Computed values

DD-r2SCAN gives S incorporated on the O sublattice in bixbyite In2O3 (total magnetic moment 1 μB for q = +1 and 0 μB for q = 0) (remark: one charge is never the lowest (negative U)) a mass-weighted displacement ΔQ between the charge states (+1/0) of 3.49 amu^½ Å and a largest displacement of an atom between the charge states (+1/0) of 0.34 Å.
RPBE//rev-vdW-DF2 predicts that the reaction Rh(cod)* + O* → Rh(cyclo[CCH2CH2CHCHCH2CH2CH])* + OH* on Rh(211) (cod: 1,5-cyclooctadiene) (remark: this method puts whole depositions too far uphill) has a reaction energy (each species adsorbed separately) of -0.29 eV.
RPBE ΔSCF on r2SCAN+rVV10 geometries gives an N atom (bonded to O, and to Si and Ni of the surface) of intact adsorbed NO on bare NiSi(010), in the setting Pnma, whose b is the shortest axis (coverage 0.89 per nm²) (remark: not checked against measurements; the thin slab distorts; the surface is metastable, as it has a lower form; at best metastable, as a reacted form is lower) a core-level N 1s binding-energy shift (relative to N bonded to 3 H in gaseous NH3, after adding the adsorbate-free surface's work function) of -3.03 eV.
r2SCAN-D4//ωB97X-D3(BJ) gives the gas-phase dissociative electron attachment e⁻ + SnEtCl → SnEt⁻ + Cl (remark: not checked against measurements) a thermochemical threshold energy at 0 K of 2.92 eV.
r2SCAN ΔSCF gives an O atom (neighbours Ga at 1.86 Å (which has 4 O), Zn at 1.99 Å (4 O), Zn at 2.00 Å (5 O), In at 2.42 Å (6 O); 2.08 Å from the defect) at an O vacancy (charge +2; the missing O was bonded to 2 In and 2 Zn; nearest metals Zn at 2.3 Å, In at 2.4 Å, Zn at 2.5 Å, In at 2.6 Å and Zn at 3.0 Å) in amorphous multicomponent oxide with In, Ga and Zn cations in a mole ratio of 5:1:6 (remark: not checked against measurements; a learned potential made the glass; without the cell's charged background, about 0.2 eV higher per unit of positive charge) a core-level O 1s binding-energy shift (relative to its element's mean in the defect-free film) of 0.55 eV.
HSE06-D3(BJ) on r2SCAN+rVV10 geometries gives 2L-WS2 on 1L-MoS2 (AbA BaB AbA stacking) (stacking written from the bottom layer up, anion sites capitalized, lattice mismatch fully accommodated by strain) (remark: not checked against measurements) an electrostatic potential step (vacuum above minus below) of 23.9 mV and an out-of-plane 2D polarization (positive upward) of 0.212 pC/m.
rev-vdW-DF2 gives the N2 adsorbate on the N/Ti-terminated TiN(100) facet a zero-point energy change on adsorption of 0.04 eV, a net Bader charge on the adsorbate of -0.22 e, a work function change on adsorption (one adsorbate per 1.07 nm²) of 0.23 eV and a highest harmonic wavenumber of the adsorbate of 2142 cm-1.
rev-vdW-DF2//r2SCAN+rVV10 gives the removal of one surface atom as GeF(g) on germanium (100) surface, initially bare with p(2×2) buckled dimers, after adsorption of 1.6 × 10¹⁴ HF molecules/cm² (1.28 nm² slab cell) (remark: not checked against measurements; an upper bound) a removal energy (at the easiest site found, with any ligands taken from the surface) of 4.10 eV.
PBEsol + defect scattering theory gives a vacant Pt site in AlPt (No. 198) (remark: not checked against measurements; only the initial slope, as a whole at.% may add far less; spin-orbit coupling would change it) a residual resistivity in the dilute limit of 38.6 μΩ cm per at.%.
ωB97M-V//ωB97X-D3(BJ) predicts that the gas-phase electron-impact dissociative ionization e + C2N2 → NCC⁺ + N + 2e (parent molecule: cyanogen) has a thermochemical threshold energy at 0 K of 19.51 eV.
HISS predicts that Ga incorporated on the Hf sublattice in HfO4Zr (No. 7) (total magnetic moment 1 μB for q = 0 and 0 μB for q = -1) (remark: the same atoms are lower as another defect; the host also self-traps holes; such values missed their lab check) has a vertical photoionization energy (hole release from charge 0) of 2.98 eV.
LAK on r2SCAN geometries gives a Ga atom (bonded to 5 O; to 4 O without the defect; 2.45 Å from the defect) at interstitial H (charge -1; as a hydroxyl; nearest metals Zn at 2.3 Å, Ga at 2.4 Å, Ga at 2.4 Å, In at 2.8 Å and In at 3.2 Å) in amorphous multicomponent oxide with In, Ga and Zn cations in a mole ratio of 1:3:2 (remark: such values missed their lab check; a learned potential made the glass; metals trap two of the electrons, and in HSE06 such forms are almost never as stable as charge +1; includes a lasting rearrangement of the glass; the sign means little, as η is near 1) a quadrupole coupling C_Q of ⁷¹Ga of -15.8 MHz.
optB88-vdW//rev-vdW-DF2 gives RuCl2(a) → RuCl(a) + Cl(a) on the Ru(0001) facet (remark: the same calculation in rev-vdW-DF2 missed its lab check) an activation barrier from the adsorbed reactant of 0.33 eV.
transition-state theory on HSE06-D3(BJ)//r2SCAN+rVV10 (no better than guessing on published processes) predicts that the initial uptake of HfCl4 after the inhibitor (dimethylamino)trimethylsilane (100 Pa; a full layer wherever it stays) on a-Si3N4 with 4.3×10¹⁴ cm⁻² NH2 and 4.3×10¹⁴ cm⁻² NH versus a-SiO2 with 4.1×10¹⁴ cm⁻² OH (at 10 Pa precursor) (remark: r2SCAN+rVV10 missed its lab check on sticking probabilities; first steps on ideal surfaces, not a film's selectivity; one patch of a glass that a learned potential made; the slab has a lower form; this approach missed its lab check on selectivity; uptake on Si3N4 may be too high; uptake on SiO2 may be too high) has a log10 of the uptake rate on Si3N4 over that on SiO2 (150 °C) of 13.9 and a log10 of the uptake rate on Si3N4 over that on SiO2 (250 °C) of 12.2.
a collision-limit estimate on CCSD(T)//PBE0-D3(BJ) predicts that the gas-phase reaction [AlHCl2]2 → 2 AlHCl2 (remark: not checked against measurements) has a log10 of an upper bound on the high-pressure rate constant in s⁻¹ (200 °C) of 5.1, a log10 of an upper bound on the high-pressure rate constant in s⁻¹ (300 °C) of 7.4 and a log10 of an upper bound on the high-pressure rate constant in s⁻¹ (400 °C) of 9.0.
r2SCAN+rVV10 predicts that vanadium- and nitrogen-doped tetragonal Hf0.5Zr0.5O2 (space group P42/nmc) with V on 12.5% of the cation sites and N on 6.25% of the anion sites (0 GPa, Hf14Zr14V4O60N4 quasirandom supercell, single configuration) (remark: the tetragonal cell is distorted, and is tetragonal only on average) has a density of 7.787 g/cm³ and an effective polar phonon frequency of 243 cm-1.
HSE06 on r2SCAN geometries gives an O atom (bonded to 1 Ga and 3 Zn; 2.66 Å from the defect) at interstitial H (charge -1; as H on metal; nearest metals Zn at 1.6 Å, Ga at 2.6 Å, Zn at 2.6 Å, Zn at 3.0 Å and Ga at 3.1 Å) in amorphous gallium zinc oxide with an atomic Ga:Zn ratio of 1:1 (remark: such values missed their lab check; a learned potential made the glass; usually not the lowest form at this charge) a quadrupole coupling C_Q of ¹⁷O of 1.99 MHz.
TASK on r2SCAN+rVV10 geometries gives a shorted MIM capacitor with a wurtzite Al0.67Sc0.33N(0001) dielectric and Pt(111) electrodes (8 cation planes thick, ordered alloy with zigzag chains of the rarer cation, fcc Pt strained to fit the film, abrupt single-domain model, with 1/3 H added for each outermost cation at its top interface, polarized toward the top interface) (remark: not checked against measurements) a shift of the top interface's electron barrier from the stoichiometric interface's of -0.08 eV.
LDA on r2SCAN+rVV10 geometries gives (0001)-oriented wurtzite AlN between short-circuited (110)-oriented TiN electrodes (sharp-interface monodomain model, 8 cation planes, TiN (NaCl prototype, Fm-3m) strained to the film's in-plane cell) (remark: not checked against measurements; the electrode is strained by up to 6.0%) an out-of-plane electric field in the film (negative if it opposes the polarization) of -8.1 MV/cm.
PBEsol predicts that polar orthorhombic (Pca21) HfO2 with Yb on 12.5% of the cation sites and compensating vacancies on 3.12% of the O sites (fully relaxed, one Hf28Yb4O62 SQS, uniform shift-across (SA) switching path through Pbcm, O passing through the cation planes) (remark: the same calculation in r2SCAN+rVV10 missed its lab check; real films switch at far lower fields) has an intrinsic coercive field from the path's steepest slope (forward) of 26.2 MV/cm and an intrinsic coercive field from the path's steepest slope (backward) of 29.6 MV/cm.
rev-vdW-DF2 gives the reaction Al(C2H5)2Cl* → Al(C2H5)2* + Cl* on Al/Ir-terminated IrAl(110) (remark: this method puts whole depositions too far uphill) a reaction energy (each species adsorbed separately) of 0.21 eV.
r2SCAN ΔSCF on r2SCAN+rVV10 geometries predicts that a C atom (bonded to 2 H and 2 C) of intact adsorbed (2,4-dimethylpentadienyl)(ethylcyclopentadienyl)ruthenium on bare Mo(110) surface (adsorbed at an areal density of 0.89/nm²) (remark: its lab check passed, but had no case like this; partly dissociated, with a bond stretched by over 18%; the hole is probably overscreened in this small cell; a charge-transfer final state, so the main line may lie higher) has a core-level C 1s binding energy (from the Fermi level, calibrated to one measured line) of 285.76 eV.
PBEsol ΔSCF on r2SCAN+rVV10 geometries predicts that a C atom (in a molecule with no bond to the surface; bonded to 3 H and C) of intact adsorbed acetic acid on Si(100)-(2×1) slab with one OH at the same end of every dimer in a row and one H at the opposite end (adsorbed at an areal density of 0.85/nm²) (remark: not checked against measurements; at best metastable, as a reacted form is lower) has a core-level C 1s binding-energy shift (relative to C bonded to 3 H and C in gaseous AcOH) of -1.43 eV.
r2SCAN+rVV10 predicts that a gain peak (mostly the O-H stretch of OH bonded to two Al) in the infrared difference spectrum (after less before, reacting groups only, field normal to the surface, 20 cm-1 line width) of the step O-H* + HfI4 → O-HfI3* + HI on hydroxyl-terminated α-Al2O3(0001) (15.3 μ-OH/nm²) (1.4 nm² per periodic cell) (remark: such values missed their lab check in r2SCAN+rVV10; the product may have lower forms) has a harmonic wavenumber of 3752 cm-1.
LAK + Boltzmann transport with a constant mean free path predicts that Bi2Te3-type In2Te3 (r²SCAN geometry) (remark: not checked against measurements; without dispersion, so weakly bound layers or chains may lie too far apart) has a transverse orbital magnetoresistance Δρ/ρ (averaged over three axes, with field times mean free path at 100 T nm) of 1.6 %, a transverse orbital magnetoresistance Δρ/ρ (averaged over three axes, with field times mean free path at 1000 T nm) of 89 %, a longitudinal orbital magnetoresistance Δρ/ρ (averaged over three axes, with field times mean free path at 100 T nm) of 0.49 % and a longitudinal orbital magnetoresistance Δρ/ρ (averaged over three axes, with field times mean free path at 1000 T nm) of 15 %.
PBEsol (partly with r2SCAN force constants) + T-matrix and Boltzmann transport gives Na incorporated on the Zn sublattice in GaInO4Zn (No. 160) (orientationally averaged, ordered configuration, 1×10²⁰ cm⁻³ defects in the -1 charge state, without scattering by free carriers) (remark: the same calculation in r2SCAN missed its lab check on dopants that give free carriers; the defect's scattering is probably a little low; the change in the bonds probably reaches beyond the atoms calculated; the real, disordered material conducts heat much less well) a lattice thermal conductivity at 300 K (free paths limited by boundaries to 20 nm) of 5.13 W/(m K), a lattice thermal conductivity at 300 K (free paths limited by boundaries to 100 nm) of 8.99 W/(m K) and a lattice thermal conductivity at 300 K (free paths limited by boundaries to 1000 nm) of 15.2 W/(m K).
rev-vdW-DF2 gives the sublimation Al2(C6H9F3NO)2(Me)4(s) → Al2(C6H9F3NO)2(Me)4(g) (C6H9F3NO has SMILES CC(C)(C)N=C([O-])C(F)(F)F) (crystalline molecular solid, P21/c, 2 formula units per primitive unit cell, crystallographic disorder removed in the model) (remark: this method missed its lab check on differences between like compounds; this functional's sublimation energies depend on the pseudopotentials) a static sublimation energy (no vibrations) of 127.7 kJ/mol, a sublimation enthalpy at 298 K (estimated as the static energy minus 2RT) of 122.7 kJ/mol, an energy to separate the crystal into unrelaxed molecules of 135.5 kJ/mol and an energy change of a free molecule on relaxing from its shape in the crystal of -7.8 kJ/mol.
ωB97M-V//ωB97X-D3(BJ) predicts that Cl loss from TiFCl3⁺ to give TiFCl2⁺ in the gas phase (remark: not checked against measurements) has a dissociation energy at 0 K of 1.52 eV.
PBE0-D3(BJ)//ωB97X-D3(BJ) predicts that the gas-phase dissociative electron attachment e⁻ + WPhCl5 → WCl5⁻ + Ph (remark: not checked against measurements) has a thermochemical threshold energy at 0 K of -1.84 eV.
rev-vdW-DF2 predicts that a vacancy of Sn in free-standing monolayer 1T-SnS2 (remark: the same atoms are lower as another defect; depends on the cell's size; not checked against measurements) has a formation energy when neutral (from α-Sn) of 3.87 eV, a formation energy when neutral (Sn-rich) of 3.87 eV and a formation energy when neutral (S-rich) of 2.76 eV.
ωB97M-V/SMD//B3LYP-D4 with 12 explicit outer waters predicts that the dication [Ti(H3SiO4)2(H2O)4]²⁺ in water (octahedral, singlet, ligand bound by 2 O, protonated at O ×6; ligand, in any protonation state: silicate) has a total intrinsic atomic orbital charge on the outer waters of 0.88 e.
ωB97X-D3(BJ) predicts that gaseous SeH(CF3) (name: hydrido(trifluoromethyl)selenium) has a zero-point energy of 0.603 eV, a lowest harmonic wavenumber of 155 cm-1 and a highest harmonic wavenumber of 2500 cm-1.